Computed values

[r2SCAN on HSE06 geometries] monoclinic HfO2 [P21/c], Al on Hf's site next to a vacancy of O, charge 0, spin 1/2, on the O site with 3 Hf at a mean 2.08 Å, about C1 symmetry, nucleus: O with 3 Hf at 2.06 to 2.10 Å, 2.1 Å from the atom with the most spin (remark: in a test radical the isotropic part was over 25% off the all-electron value): ¹⁷O isotropic hyperfine coupling constant = -10.4 MHz, electron–nuclear dipolar coupling constant T for ¹⁷O (A∥ = A_iso + 2T) = -3.54 MHz
[HSE06] monoclinic Ga₂O₃, F–C complex (F_O–C_O), charge 0, spin 1/2, on the O site with 3 Ga at a mean 1.91 Å and the O site with 3 Ga at a mean 1.87 Å, about C1 symmetry, nucleus: O with 3 Ga at 1.87 to 1.93 Å, 3.04 Å from the atom with the most spin (remark: this charge is never the stable one): ¹⁷O isotropic hyperfine coupling constant = -6.05 MHz, electron–nuclear dipolar coupling constant T for ¹⁷O (A∥ = A_iso + 2T) = -2.25 MHz, eQV_zz/h at the ¹⁷O nucleus = 5.00 MHz, nuclear quadrupole coupling asymmetry η = 0.19, ∫(ρ↑ − ρ↓) dV over the atom's Voronoi cell = 0.012 electrons, PAW-sphere s spin population of the atom = 0.001 electrons
[HSE06] ordered Hf₀.₅Zr₀.₅O₂ [#7], O–O complex (Oᵢ–Oᵢ), polar orthorhombic phase, Hf and Zr in alternate (001) planes, charge +1, spin 1/2, about C1 symmetry, nucleus: O with 2 Zr at 2.07 to 2.18 Å and 1 Hf at 2.08 Å, 2.64 Å from the atom with the most spin (remark: this charge is never the stable one): ¹⁷O isotropic hyperfine coupling constant = -5.21 MHz, electron–nuclear dipolar coupling constant T for ¹⁷O (A∥ = A_iso + 2T) = -3.77 MHz, eQV_zz/h at the ¹⁷O nucleus = 2.28 MHz, nuclear quadrupole coupling asymmetry η = 0.21, ∫(ρ↑ − ρ↓) dV over the atom's Voronoi cell = 0.020 electrons, PAW-sphere s spin population of the atom = 0.001 electrons
[r2SCAN on HSE06 geometries] HfSiO₄ [#141], H–H complex (Hᵢ–Hᵢ), charge -1, spin 1/2, about C2 symmetry, nucleus: O with 1 Si at 1.63 Å and 2 Hf at 2.16 to 2.22 Å, 2.4 Å from the atom with the most spin, mean of 2 alike (remark: this charge is never the stable one; in a test radical the isotropic part was over 25% off the all-electron value): ¹⁷O isotropic hyperfine coupling constant = -24.3 MHz, electron–nuclear dipolar coupling constant T for ¹⁷O (A∥ = A_iso + 2T) = -3.91 MHz
[PBEsol on HSE06 geometries] c-In₂O₃, vacancy–Ga complex (V_In–Ga_In), charge 0, spin 1/2, on the In site with 6 O at a mean 2.19 Å and the In site with 6 O at a mean 2.19 Å, about C1 symmetry, nucleus: O with 1 O at 1.31 Å and 2 In at 2.44 to 2.47 Å, 1.31 Å from the atom with the most spin: ¹⁷O isotropic hyperfine coupling constant = -24.0 MHz, electron–nuclear dipolar coupling constant T for ¹⁷O (A∥ = A_iso + 2T) = -73.4 MHz, ∫(ρ↑ − ρ↓) dV over the atom's Voronoi cell = 0.435 electrons
[DD-PBE0 on HSE06 geometries] alpha-Al₂O₃ [#167], interstitial C atom, charge +3, spin 1/2, about C1 symmetry, nucleus: O with 1 C at 1.38 Å and 3 Al at 1.98 to 2.17 Å, 1.38 Å from the atom with the most spin (remark: a lower, rearranged state exists): ¹⁷O isotropic hyperfine coupling constant = -21.6 MHz, electron–nuclear dipolar coupling constant T for ¹⁷O (A∥ = A_iso + 2T) = -12.4 MHz, eQV_zz/h at the ¹⁷O nucleus = -7.96 MHz, ∫(ρ↑ − ρ↓) dV over the atom's Voronoi cell = 0.060 electrons
[HSE06] Si2N2O [Cmc21], O on N's site, charge 0, spin 1/2, about C1 symmetry, nucleus: O with 2 Si at 1.62 to 1.63 Å, 1.62 Å from the atom with the most spin (remark: this charge is never the stable one): ¹⁷O isotropic hyperfine coupling constant = -37.1 MHz, electron–nuclear dipolar coupling constant T for ¹⁷O (A∥ = A_iso + 2T) = -14.5 MHz, eQV_zz/h at the ¹⁷O nucleus = -4.43 MHz, nuclear quadrupole coupling asymmetry η = 0.57, ∫(ρ↑ − ρ↓) dV over the atom's Voronoi cell = 0.087 electrons, PAW-sphere s spin population of the atom = 0.004 electrons
[HSE06] monoclinic ZrO₂ [#14], Ti-on-Zr substitution, charge -2, spin 1, about C1 symmetry, nucleus: O with 2 Zr at 1.98 to 2.08 Å and 1 Ti at 2.15 Å, 2.15 Å from the atom with the most spin: ¹⁷O isotropic hyperfine coupling constant = 1.35 MHz, electron–nuclear dipolar coupling constant T for ¹⁷O (A∥ = A_iso + 2T) = -0.48 MHz, eQV_zz/h at the ¹⁷O nucleus = 0.37 MHz, nuclear quadrupole coupling asymmetry η = 0.82, ∫(ρ↑ − ρ↓) dV over the atom's Voronoi cell = 0.019 electrons, N_p↑ − N_p↓ in the atom's PAW sphere = -0.006 electrons